At the DFT-r2SCAN level, calcite-type GaBO₃ shows a G of 117 GPa and an E-modulus of 297 GPa.